Relaxed structures from a DFT study of interstitial H in amorphous In2O3 (in cells of 150 atoms)

They can include metastable forms and reference structures, such as a clean host or a free molecule. Learned potentials proposed many of the starting structures, and made any amorphous part.

A periodic cell (HIn60O90, charge -1), relaxed in r2SCAN:
151
Lattice="12.4862 0 0 0 12.4862 0 0 0 12.4862" pbc="T T T"
O 7.081 7.221 0.051
O 0.505 0.794 0.348
O 8.278 3.681 0.26
In 12.262 2.9 0.536
O 3.852 3.159 0.499
In 6.017 3.615 0.475
In 2.619 1.41 0.594
O 4.404 8.295 0.623
O 2.321 10.455 0.717
O 4.516 0.174 0.756
In 2.306 7.844 0.81
In 8.095 9.04 0.813
In 4.479 10.47 0.899
O 12.115 5.032 1.008
O 8.551 0.839 1.076
In 8.39 5.74 1.065
H 4.338 5.815 1.229
O 6.6 10.707 1.152
O 11.729 10.752 1.17
In 10.072 11.919 1.234
O 0.224 8.105 1.282
O 9.642 7.54 1.386
In 6.448 0.541 1.479
In 2.607 4.75 1.478
O 1.475 3.016 1.853
O 6.525 5.154 1.907
In 0.932 11.699 1.888
In 8.942 2.749 2.035
In 5.471 6.993 2.026
O 6.573 2.514 2.263
O 8.966 10.389 2.287
O 11.085 2.721 2.363
O 2.199 6.56 2.491
O 2.425 0.53 2.589
O 9.469 4.959 2.712
O 7.088 8.219 2.748
In 11.853 4.668 3.037
O 4.468 10.285 3.039
O 10.827 0.102 3.147
O 3.602 4.082 3.24
In 6.855 10.385 3.344
In 10.01 7.361 3.404
In 0.507 8.412 3.427
O 6.133 12.45 3.506
O 0.909 10.555 3.629
In 5.542 3.679 3.702
In 3.982 12.2 3.83
In 2.093 2.502 3.85
O 11.906 6.585 3.941
O 4.729 7.152 4.029
O 8.862 2.285 4.133
In 10.112 10.899 4.074
O 10.996 9.02 4.245
In 11.036 1.849 4.408
O 1.108 4.379 4.355
In 2.901 5.872 4.459
O 6.774 5.08 4.638
In 8.832 4.477 4.712
O 2.132 8.109 4.706
In 4.011 9.091 4.748
O 3.647 1.47 4.834
In 6.757 7.301 4.801
O 0.597 1.325 4.905
O 8.823 6.683 4.907
O 8.235 11.376 4.9
In 7.401 0.916 5.048
O 10.922 4.062 4.973
O 6.19 9.388 5.147
O 6.125 2.567 5.378
In 0.98 11.516 5.465
O 3.285 11.041 5.558
O 4.165 4.65 5.785
O 11.095 11.303 5.907
In 12.336 5.358 5.992
O 1.86 6.095 6.396
O 8.9 8.9 6.504
In 10.983 9.092 6.47
In 6.182 4.542 6.641
O 0.555 9.707 6.599
O 6.163 12.353 6.587
In 4.636 1.591 6.681
O 11.001 1.808 6.681
In 7.384 10.34 6.687
O 8.478 4.554 6.848
O 8.513 1.306 6.895
O 6.707 6.829 6.88
O 11.136 6.909 6.941
In 1.856 8.121 6.913
O 3.891 8.575 6.888
In 0.599 1.935 7.052
In 8.889 6.792 7.085
O 1.152 12.399 7.349
In 10.112 12.44 7.313
O 2.795 2.441 7.429
O 0.496 3.994 7.471
In 2.913 4.574 7.475
In 4.043 10.8 7.582
In 9.53 2.997 7.781
O 6.108 2.603 7.988
In 5.199 7.496 8.215
O 5.882 9.867 8.187
O 4.972 5.223 8.305
O 8.527 11.314 8.293
In 7.118 0.696 8.375
O 4.293 0.226 8.46
O 11.102 9.51 8.608
In 0.393 10.771 8.562
O 0.866 7.809 8.674
O 2.465 10.373 8.876
O 9.315 7.263 9.033
O 11.119 12.124 9.09
In 2.634 1.289 9.228
O 10.65 4.014 9.187
In 11.371 7.419 9.232
O 0.58 1.788 9.344
O 2.245 4.859 9.43
O 8.542 2.028 9.605
In 5.917 3.848 9.64
In 0.221 3.975 9.673
O 3.796 7.476 9.794
In 9.795 10.479 9.941
O 7.711 4.82 9.963
O 6.359 7.849 9.999
O 4.251 2.486 10.172
In 1.85 6.861 10.208
In 6.464 10.044 10.196
O 6.821 12.225 10.257
O 12.327 6.001 10.559
In 8.095 6.836 10.582
O 0.441 11.115 10.731
In 11.944 0.603 10.839
In 9.389 3.85 10.853
In 2.564 10.592 10.943
In 4.966 0.495 11.043
O 2.836 0.325 11.115
In 3.181 4.058 11.135
O 10.999 8.42 11.216
O 8.28 9.583 11.167
O 4.703 10.638 11.198
In 8.397 0.937 11.37
O 5.239 4.899 11.383
In 4.964 7.009 11.444
O 1.695 8.626 11.418
O 1.225 3.32 11.507
O 9.973 11.98 11.545
O 10.738 2.285 11.642
O 9.591 5.814 11.751
O 6.458 1.721 11.985
O 2.665 6.017 12.099
In 12.408 9.587 12.136
In 11.387 6.685 12.471

A periodic cell (HIn60O90, charge -1), relaxed in HSE06:
151
Lattice="12.4862 0 0 0 12.4862 0 0 0 12.4862" pbc="T T T"
O 7.108 7.224 0.023
O 0.547 0.811 0.339
O 8.292 3.67 0.267
In 12.295 2.908 0.537
O 3.87 3.15 0.482
In 6.037 3.617 0.461
In 2.646 1.401 0.602
O 4.396 8.287 0.631
O 2.34 10.513 0.692
O 4.536 0.17 0.757
In 2.313 7.78 0.811
In 8.084 9.034 0.812
In 4.479 10.464 0.906
O 12.096 5.031 1.015
O 8.547 0.835 1.077
In 8.396 5.735 1.066
O 11.749 10.796 1.135
H 4.382 5.822 1.15
O 6.59 10.695 1.178
In 10.06 11.908 1.235
O 0.275 8.131 1.323
O 9.624 7.527 1.404
In 6.45 0.546 1.498
In 2.663 4.712 1.488
O 1.504 3.008 1.847
O 6.53 5.161 1.889
In 0.956 11.704 1.867
In 8.963 2.743 2.034
In 5.456 6.986 2.042
O 6.577 2.519 2.249
O 8.973 10.374 2.267
O 11.102 2.729 2.367
O 2.265 6.503 2.484
O 2.441 0.524 2.588
O 9.454 4.939 2.712
O 7.059 8.22 2.745
In 11.855 4.678 3.038
O 4.451 10.287 3.052
O 10.761 0.11 3.159
O 3.63 4.047 3.256
In 6.829 10.38 3.346
In 10.012 7.367 3.409
In 0.482 8.454 3.445
O 6.119 12.454 3.511
O 0.875 10.59 3.627
In 5.574 3.676 3.682
In 3.974 12.19 3.848
In 2.089 2.493 3.852
O 11.903 6.601 3.917
O 4.726 7.152 4.037
O 8.856 2.298 4.132
In 10.082 10.904 4.078
O 1.107 4.375 4.339
O 10.971 9.032 4.257
In 11.033 1.862 4.401
In 2.895 5.854 4.455
O 6.774 5.076 4.64
In 8.834 4.489 4.709
O 2.118 8.123 4.689
In 6.747 7.304 4.805
In 4.005 9.082 4.759
O 0.579 1.347 4.9
O 3.603 1.434 4.864
O 8.809 6.7 4.897
O 8.205 11.365 4.88
O 10.921 4.083 4.966
In 7.398 0.922 5.055
O 6.183 9.384 5.149
O 6.099 2.561 5.367
In 0.952 11.502 5.467
O 3.28 11.015 5.566
O 4.146 4.681 5.801
O 11.053 11.291 5.916
In 12.327 5.356 5.991
O 1.837 6.096 6.376
O 8.886 8.908 6.548
In 10.959 9.105 6.493
In 6.166 4.543 6.625
O 0.531 9.699 6.612
O 6.196 12.372 6.594
In 4.625 1.588 6.68
O 11.003 1.823 6.678
In 7.371 10.355 6.687
O 8.482 4.558 6.838
O 8.528 1.323 6.894
O 6.705 6.833 6.877
O 11.132 6.923 6.926
In 1.831 8.113 6.897
O 3.866 8.556 6.906
In 0.6 1.934 7.051
In 8.886 6.801 7.08
O 1.088 12.386 7.32
In 10.126 12.465 7.317
O 2.789 2.458 7.433
O 0.488 3.993 7.467
In 2.894 4.581 7.468
In 4.011 10.784 7.592
In 9.533 3.01 7.778
O 6.102 2.608 7.98
In 5.195 7.485 8.221
O 5.866 9.885 8.185
O 4.986 5.226 8.292
O 8.533 11.339 8.279
O 4.24 0.23 8.39
In 7.132 0.719 8.365
O 11.094 9.518 8.646
In 0.384 10.78 8.576
O 0.875 7.792 8.673
O 2.447 10.392 8.897
O 9.339 7.2 9.035
O 11.119 12.14 9.095
In 2.659 1.321 9.238
O 10.656 3.973 9.2
In 11.382 7.431 9.245
O 0.607 1.778 9.341
O 2.255 4.865 9.421
O 8.552 2.011 9.618
In 5.908 3.858 9.623
In 0.229 3.973 9.666
O 3.819 7.445 9.822
In 9.773 10.54 9.925
O 7.712 4.781 9.985
O 6.378 7.846 9.988
O 4.267 2.493 10.174
In 1.862 6.864 10.211
In 6.456 10.046 10.189
O 6.793 12.241 10.23
O 12.338 5.993 10.539
In 8.095 6.789 10.562
O 0.436 11.112 10.74
In 11.959 0.612 10.845
In 9.402 3.825 10.864
In 2.564 10.608 10.956
O 2.867 0.337 11.107
In 4.976 0.495 11.071
In 3.182 4.062 11.129
O 8.275 9.644 11.165
O 4.709 10.633 11.207
O 11.047 8.376 11.256
In 8.37 0.921 11.37
O 5.245 4.896 11.376
O 1.717 8.62 11.443
O 1.23 3.334 11.489
In 4.999 7.009 11.458
O 9.962 12.006 11.545
O 10.788 2.299 11.648
O 9.588 5.793 11.754
O 6.463 1.711 11.998
O 2.642 5.982 12.107
In 12.43 9.575 12.153
In 11.39 6.651 12.452

A periodic cell (HIn60O90, charge +1), relaxed in r2SCAN:
151
Lattice="12.4862 0 0 0 12.4862 0 0 0 12.4862" pbc="T T T"
In 11.464 6.611 0.031
O 0.486 0.755 0.336
O 8.183 3.738 0.302
O 3.82 3.166 0.546
In 5.964 3.578 0.501
In 2.629 1.371 0.62
In 12.275 2.847 0.552
O 4.496 8.221 0.578
O 2.344 10.375 0.724
O 4.518 0.157 0.786
In 2.369 7.882 0.761
In 8.085 9.032 0.844
In 4.506 10.446 0.9
O 8.551 0.841 1.085
O 12.406 5.043 1.08
In 8.259 5.772 1.111
O 6.61 10.699 1.154
O 11.713 10.682 1.181
In 10.065 11.894 1.234
O 0.335 8.043 1.348
In 2.441 4.685 1.443
O 9.61 7.534 1.429
In 6.457 0.537 1.502
O 6.158 5.265 1.824
O 1.471 2.891 1.87
In 0.91 11.669 1.873
In 8.911 2.755 2.036
In 5.203 7.057 2.191
O 6.578 2.539 2.287
O 11.058 2.753 2.345
O 2.935 6.544 2.312
O 8.95 10.388 2.324
O 2.407 0.464 2.591
O 9.357 4.929 2.702
O 7.009 8.189 2.755
In 11.776 4.672 3.042
O 4.47 10.24 3.037
O 10.844 0.105 3.125
O 3.547 4.089 3.279
In 9.964 7.395 3.434
In 6.849 10.373 3.359
In 0.424 8.512 3.466
O 6.122 12.438 3.511
O 0.861 10.588 3.647
In 5.494 3.671 3.691
In 3.973 12.18 3.815
In 2.056 2.48 3.872
O 11.879 6.605 3.9
O 8.853 2.268 4.146
In 10.102 10.935 4.093
O 4.733 7.144 4.236
O 1.088 4.411 4.301
O 10.949 9.04 4.285
In 11.012 1.845 4.405
In 2.911 5.867 4.469
O 6.73 5.074 4.627
O 2.116 8.061 4.606
In 8.78 4.451 4.731
O 3.64 1.471 4.802
In 6.783 7.313 4.829
In 3.989 9.104 4.777
O 0.56 1.329 4.937
O 8.823 6.651 4.937
O 8.235 11.404 4.933
O 10.884 4.069 4.957
In 7.378 0.925 5.06
O 6.188 9.4 5.169
O 6.093 2.576 5.372
O 3.255 11.05 5.549
In 0.954 11.524 5.481
In 12.248 5.396 5.949
O 11.08 11.31 5.934
O 4.121 4.68 5.976
O 1.759 6.106 6.322
O 8.868 8.881 6.54
In 10.946 9.102 6.511
O 0.535 9.683 6.587
O 6.122 12.356 6.57
In 4.603 1.601 6.657
O 10.936 1.821 6.686
In 6.159 4.533 6.663
In 7.377 10.353 6.688
O 8.441 4.549 6.869
O 6.693 6.802 6.896
O 11.124 6.919 6.944
In 1.832 8.108 6.884
O 3.852 8.609 6.897
O 8.454 1.32 6.956
In 0.508 1.867 7.106
In 8.88 6.773 7.122
In 2.57 4.434 7.325
In 10.062 12.448 7.311
O 2.713 2.339 7.402
O 1.129 12.364 7.374
O 0.441 3.983 7.457
In 4.017 10.829 7.576
In 9.47 3.002 7.833
O 6.054 2.659 7.962
In 5.284 7.677 8.208
O 5.864 9.893 8.201
O 8.499 11.315 8.305
In 7.021 0.68 8.372
O 4.319 0.237 8.465
O 5.249 5.329 8.563
In 0.39 10.754 8.576
O 0.918 7.745 8.673
O 11.122 9.498 8.656
H 4.324 5.297 8.86
O 2.464 10.382 8.888
O 9.395 7.249 9.043
O 11.096 12.146 9.086
O 10.661 3.944 9.224
In 2.653 1.275 9.252
In 11.438 7.397 9.259
O 0.589 1.781 9.372
O 2.4 4.826 9.365
O 8.331 2.145 9.676
In 0.229 3.947 9.715
In 6.168 3.68 9.764
O 3.884 7.408 9.782
In 9.787 10.518 9.928
O 7.812 4.891 9.991
O 6.458 7.903 9.985
O 4.316 2.436 10.192
In 1.934 6.817 10.203
In 6.5 10.06 10.226
O 6.821 12.224 10.269
O 12.415 5.94 10.567
In 8.222 6.898 10.624
O 0.423 11.079 10.747
In 11.936 0.575 10.851
In 9.418 3.883 10.923
In 2.562 10.578 10.948
O 2.828 0.305 11.138
In 4.963 0.459 11.08
In 3.252 4.014 11.131
O 8.334 9.598 11.193
O 4.708 10.624 11.213
O 11.055 8.297 11.266
In 8.382 0.94 11.381
O 5.297 4.837 11.377
In 5.12 6.961 11.399
O 1.703 8.588 11.384
O 1.265 3.33 11.531
O 9.976 12.009 11.549
O 10.73 2.3 11.67
O 9.659 5.778 11.867
O 6.444 1.702 12.014
O 2.789 5.962 12.124
In 12.414 9.535 12.143
O 7.149 7.22 12.479

A periodic cell (HIn60O90, charge +1), relaxed in HSE06:
151
Lattice="12.4862 0 0 0 12.4862 0 0 0 12.4862" pbc="T T T"
O 0.53 0.772 0.334
O 8.197 3.728 0.312
O 3.84 3.157 0.534
In 5.986 3.582 0.49
In 2.65 1.366 0.624
In 12.306 2.858 0.557
O 4.491 8.196 0.583
O 2.364 10.405 0.703
O 4.536 0.153 0.782
In 2.374 7.828 0.753
In 8.075 9.028 0.843
In 4.507 10.441 0.907
O 8.542 0.839 1.085
O 12.353 5.037 1.073
In 8.27 5.767 1.105
O 11.736 10.728 1.145
O 6.598 10.685 1.179
In 10.058 11.891 1.24
O 9.571 7.525 1.449
O 0.376 8.067 1.369
In 6.455 0.544 1.52
In 2.526 4.658 1.469
O 6.165 5.276 1.802
O 1.501 2.909 1.868
In 0.946 11.659 1.852
In 8.928 2.75 2.04
In 5.208 7.054 2.2
O 6.573 2.545 2.275
O 2.959 6.517 2.319
O 8.956 10.379 2.303
O 11.073 2.757 2.353
O 2.422 0.461 2.583
O 9.335 4.909 2.702
O 6.979 8.2 2.761
In 11.787 4.677 3.041
O 4.453 10.247 3.047
O 10.776 0.112 3.143
O 3.576 4.07 3.31
In 9.969 7.401 3.436
In 6.826 10.373 3.362
In 0.421 8.521 3.471
O 6.107 12.445 3.516
O 0.843 10.603 3.641
In 5.523 3.664 3.687
In 3.964 12.177 3.832
In 2.052 2.477 3.877
O 11.871 6.612 3.885
O 8.844 2.283 4.148
In 10.073 10.93 4.095
O 4.727 7.15 4.237
O 1.099 4.417 4.284
O 10.94 9.046 4.286
In 11.006 1.855 4.399
In 2.917 5.86 4.478
O 6.728 5.068 4.637
O 2.113 8.071 4.604
In 8.783 4.467 4.727
O 3.602 1.443 4.83
In 6.769 7.319 4.835
In 3.986 9.103 4.787
O 0.544 1.353 4.925
O 8.805 6.672 4.924
O 8.205 11.392 4.91
O 10.886 4.089 4.95
In 7.377 0.929 5.069
O 6.183 9.401 5.176
O 6.068 2.565 5.372
In 0.926 11.503 5.477
O 3.253 11.032 5.556
In 12.241 5.4 5.946
O 11.041 11.296 5.938
O 4.109 4.717 6.007
O 1.739 6.108 6.307
In 10.931 9.112 6.522
O 8.861 8.894 6.577
O 0.515 9.675 6.598
O 6.159 12.374 6.588
In 4.592 1.592 6.663
O 10.948 1.831 6.685
In 6.15 4.531 6.657
In 7.37 10.37 6.688
O 8.48 1.333 6.946
O 8.447 4.554 6.859
O 6.691 6.811 6.896
O 11.117 6.933 6.924
In 1.814 8.103 6.873
O 3.832 8.601 6.91
In 0.517 1.869 7.097
In 8.879 6.787 7.11
In 2.551 4.444 7.328
O 1.066 12.351 7.34
In 10.084 12.468 7.32
O 2.706 2.358 7.407
O 0.435 3.986 7.454
In 3.986 10.816 7.585
In 9.481 3.014 7.824
O 6.057 2.661 7.964
In 5.287 7.69 8.208
O 5.85 9.9 8.201
O 8.509 11.338 8.294
O 4.26 0.242 8.401
In 7.059 0.704 8.365
O 5.265 5.329 8.559
In 0.378 10.763 8.588
O 0.921 7.73 8.666
O 11.111 9.504 8.681
H 4.34 5.316 8.843
O 2.444 10.401 8.904
O 9.412 7.174 9.044
O 11.099 12.152 9.098
O 10.662 3.91 9.235
In 2.667 1.302 9.261
In 11.442 7.408 9.259
O 0.607 1.77 9.366
O 2.414 4.835 9.361
O 8.374 2.1 9.678
In 0.228 3.936 9.709
In 6.132 3.689 9.754
O 3.903 7.389 9.792
In 9.774 10.561 9.921
O 7.803 4.831 10.018
O 6.476 7.902 9.976
O 4.321 2.444 10.198
In 1.943 6.821 10.195
In 6.493 10.066 10.22
O 6.789 12.236 10.243
O 12.425 5.931 10.537
In 8.211 6.833 10.599
O 0.421 11.075 10.757
In 11.947 0.582 10.863
In 9.428 3.845 10.93
In 2.562 10.59 10.958
O 2.855 0.314 11.13
In 4.969 0.46 11.101
In 3.243 4.02 11.132
O 8.322 9.666 11.194
O 4.712 10.614 11.222
O 11.096 8.265 11.289
In 8.353 0.914 11.382
O 5.288 4.845 11.382
In 5.144 6.969 11.398
O 1.722 8.581 11.396
O 1.27 3.334 11.509
O 9.971 12.033 11.555
O 10.786 2.315 11.675
O 9.652 5.756 11.855
O 6.446 1.697 12.02
O 2.763 5.936 12.138
In 12.431 9.521 12.156
In 11.471 6.565 12.469
O 7.17 7.218 12.453

A periodic cell (HIn60O90, charge +1), relaxed in r2SCAN:
151
Lattice="12.4862 0 0 0 12.4862 0 0 0 12.4862" pbc="T T T"
In 11.404 6.619 0.019
O 7.122 7.213 0.004
O 8.172 3.729 0.284
O 0.482 0.751 0.372
In 5.976 3.551 0.415
O 3.829 3.157 0.507
In 2.628 1.376 0.615
In 12.248 2.862 0.552
O 4.47 8.232 0.605
O 2.341 10.411 0.747
O 4.503 0.149 0.79
In 2.349 7.862 0.802
In 8.081 9.029 0.833
In 4.501 10.449 0.896
O 8.551 0.822 1.111
O 12.334 5.051 1.067
In 8.255 5.764 1.097
O 6.604 10.698 1.173
O 11.722 10.676 1.242
In 10.075 11.888 1.267
In 2.479 4.671 1.447
O 9.613 7.522 1.413
O 0.33 8.05 1.384
In 6.437 0.537 1.504
O 1.456 2.905 1.847
O 6.116 5.25 1.814
In 0.92 11.691 1.895
In 8.908 2.75 2.036
O 6.589 2.549 2.246
In 5.216 7.089 2.206
O 2.963 6.519 2.348
O 8.949 10.372 2.338
O 11.058 2.755 2.367
O 2.426 0.509 2.646
O 9.343 4.915 2.684
O 7.028 8.189 2.76
In 11.78 4.699 3.044
O 4.458 10.168 3.037
O 10.848 0.104 3.166
O 3.559 3.979 3.225
In 9.99 7.426 3.421
In 6.845 10.376 3.362
In 0.442 8.529 3.489
O 6.059 12.435 3.522
In 5.57 3.836 3.561
O 0.945 10.602 3.668
In 2.034 2.51 3.843
In 3.938 12.081 3.802
O 11.887 6.624 3.912
In 10.069 10.943 4.123
O 8.839 2.282 4.155
O 1.111 4.452 4.274
O 4.771 7.126 4.254
O 10.967 9.068 4.287
In 11.019 1.855 4.419
In 2.911 5.837 4.482
O 6.797 5.082 4.629
O 2.118 8.037 4.636
H 4.522 1.942 4.715
In 8.841 4.465 4.733
In 6.823 7.346 4.845
In 3.997 9.066 4.816
O 0.611 1.359 4.938
O 3.672 1.434 4.884
O 8.857 6.666 4.922
O 8.193 11.414 4.931
O 10.933 4.071 4.963
In 7.349 0.943 5.07
O 5.92 2.51 5.248
O 6.186 9.415 5.176
In 0.935 11.521 5.51
O 3.283 11.044 5.581
O 4.12 4.596 5.785
O 11.096 11.313 5.936
In 12.336 5.365 5.997
O 1.855 6.078 6.401
O 8.876 8.878 6.51
In 10.956 9.085 6.513
In 6.132 4.553 6.603
O 0.541 9.682 6.601
O 10.993 1.826 6.686
In 7.379 10.341 6.711
O 6.137 12.397 6.653
O 8.461 4.542 6.849
O 8.509 1.325 6.899
In 4.65 1.526 6.904
O 6.716 6.804 6.897
O 11.149 6.903 6.949
In 1.82 8.09 6.914
O 3.848 8.574 6.929
In 0.579 1.925 7.097
In 8.899 6.759 7.114
In 10.119 12.464 7.33
O 1.133 12.389 7.384
O 2.797 2.395 7.477
O 0.517 3.988 7.473
In 2.886 4.548 7.489
In 4.017 10.764 7.631
In 9.518 3.01 7.809
O 6.159 2.628 7.955
In 5.202 7.485 8.22
O 5.871 9.86 8.193
O 4.945 5.218 8.29
O 8.54 11.314 8.289
In 7.187 0.686 8.418
O 4.259 0.17 8.59
O 11.109 9.489 8.65
In 0.381 10.751 8.598
O 0.891 7.774 8.704
O 2.437 10.352 8.909
O 9.367 7.249 9.044
O 11.109 12.115 9.112
O 10.648 4.004 9.219
In 2.589 1.283 9.306
In 11.411 7.397 9.272
O 0.545 1.781 9.38
O 2.244 4.839 9.449
O 8.539 2.01 9.643
In 5.936 3.873 9.613
In 0.217 3.97 9.702
O 3.833 7.469 9.836
O 7.734 4.83 9.951
O 6.419 7.835 9.963
In 9.788 10.482 9.952
O 4.282 2.469 10.167
In 1.894 6.835 10.236
In 6.474 10.017 10.202
O 6.841 12.188 10.271
O 12.367 5.971 10.603
In 8.167 6.837 10.596
O 0.421 11.081 10.776
In 11.918 0.572 10.874
In 9.369 3.839 10.886
In 4.965 0.446 11.028
In 2.549 10.572 10.97
In 3.201 4.037 11.128
O 2.827 0.307 11.165
O 8.296 9.578 11.185
O 4.701 10.61 11.21
O 11.019 8.346 11.28
In 8.399 0.899 11.405
O 5.25 4.881 11.371
In 5.072 6.993 11.427
O 1.687 8.596 11.434
O 1.235 3.299 11.539
O 9.989 11.961 11.583
O 10.7 2.279 11.692
O 9.607 5.761 11.826
O 6.45 1.648 12.008
O 2.757 5.969 12.167
In 12.402 9.543 12.182

A periodic cell (HIn60O90, charge +1), relaxed in HSE06:
151
Lattice="12.4862 0 0 0 12.4862 0 0 0 12.4862" pbc="T T T"
O 8.183 3.716 0.283
O 0.526 0.771 0.371
In 5.998 3.547 0.399
In 12.274 2.88 0.549
O 3.852 3.134 0.49
In 2.649 1.362 0.62
O 4.46 8.203 0.619
O 2.357 10.467 0.72
O 4.52 0.142 0.788
In 2.354 7.788 0.803
In 8.069 9.023 0.831
In 4.498 10.441 0.904
O 8.546 0.819 1.109
O 12.233 5.046 1.05
In 8.258 5.754 1.086
O 6.591 10.678 1.193
O 11.741 10.723 1.207
In 10.065 11.883 1.272
O 9.581 7.509 1.425
O 0.388 8.091 1.421
In 6.437 0.54 1.517
In 2.601 4.63 1.478
O 1.481 2.936 1.839
O 6.111 5.249 1.802
In 0.948 11.689 1.879
In 8.924 2.745 2.036
O 6.595 2.549 2.228
In 5.226 7.083 2.221
O 8.952 10.363 2.323
O 11.073 2.759 2.373
O 2.997 6.482 2.365
O 2.44 0.512 2.647
O 9.303 4.889 2.68
O 7.006 8.196 2.764
In 11.795 4.706 3.039
O 4.441 10.179 3.048
O 10.787 0.11 3.181
O 3.597 3.933 3.255
In 9.995 7.434 3.417
In 6.827 10.374 3.363
In 0.442 8.541 3.505
O 6.053 12.437 3.523
In 5.606 3.818 3.554
O 0.922 10.622 3.666
In 2.027 2.509 3.838
In 3.937 12.083 3.82
O 11.879 6.633 3.888
In 10.045 10.94 4.126
O 8.834 2.294 4.157
O 1.124 4.465 4.258
O 4.769 7.141 4.26
O 10.957 9.074 4.289
In 11.015 1.867 4.409
In 2.913 5.839 4.494
O 6.791 5.08 4.638
O 2.119 8.049 4.64
H 4.498 1.945 4.721
In 8.841 4.48 4.725
In 3.999 9.069 4.831
O 0.599 1.391 4.927
O 3.664 1.43 4.896
O 10.935 4.094 4.95
O 8.841 6.686 4.906
In 6.813 7.352 4.852
O 8.172 11.409 4.921
In 7.352 0.95 5.079
O 5.914 2.508 5.245
O 6.189 9.416 5.179
In 0.899 11.498 5.509
O 3.293 11.032 5.59
O 4.104 4.632 5.806
O 11.063 11.299 5.942
In 12.33 5.362 5.996
O 1.832 6.082 6.396
O 8.872 8.887 6.543
In 10.943 9.094 6.525
In 6.12 4.561 6.596
O 0.523 9.671 6.612
O 10.998 1.832 6.677
In 7.375 10.352 6.713
O 6.163 12.424 6.661
O 8.477 4.551 6.837
O 8.526 1.336 6.905
In 4.653 1.528 6.906
O 6.717 6.81 6.897
O 11.148 6.914 6.932
In 1.807 8.086 6.912
O 3.834 8.565 6.948
In 0.582 1.92 7.091
In 8.902 6.769 7.102
O 1.075 12.374 7.349
In 10.135 12.479 7.335
O 2.801 2.403 7.477
O 0.515 3.981 7.464
In 2.868 4.55 7.485
In 3.997 10.757 7.644
In 9.524 3.02 7.795
O 6.152 2.637 7.953
In 5.197 7.476 8.225
O 5.864 9.88 8.193
O 4.955 5.223 8.28
O 8.547 11.334 8.28
In 7.201 0.705 8.413
O 4.224 0.175 8.549
In 0.372 10.759 8.611
O 0.895 7.776 8.707
O 11.098 9.5 8.674
O 2.423 10.377 8.927
O 9.384 7.19 9.042
O 11.111 12.127 9.12
O 10.651 3.958 9.225
In 2.612 1.312 9.314
In 11.414 7.414 9.273
O 0.571 1.767 9.371
O 2.249 4.846 9.443
In 5.912 3.882 9.603
O 8.55 1.99 9.658
In 0.219 3.961 9.69
O 3.846 7.431 9.855
In 9.773 10.529 9.943
O 7.721 4.786 9.966
O 6.426 7.836 9.955
O 4.287 2.481 10.17
In 1.895 6.838 10.233
In 6.469 10.022 10.195
O 6.818 12.2 10.248
O 12.368 5.964 10.567
In 8.149 6.785 10.564
O 0.418 11.077 10.785
In 11.93 0.58 10.883
In 9.373 3.808 10.884
In 4.972 0.441 11.047
In 2.549 10.587 10.981
In 3.188 4.038 11.127
O 2.855 0.32 11.157
O 8.287 9.63 11.183
O 4.706 10.598 11.219
O 11.066 8.318 11.308
In 8.375 0.879 11.405
O 5.241 4.883 11.375
In 5.095 6.996 11.433
O 1.232 3.305 11.512
O 1.714 8.585 11.458
O 9.98 11.981 11.586
O 10.747 2.288 11.692
O 9.582 5.744 11.804
O 6.449 1.636 12.015
O 2.731 5.928 12.191
In 12.431 9.529 12.203
In 11.382 6.58 12.455
O 7.136 7.207 12.468
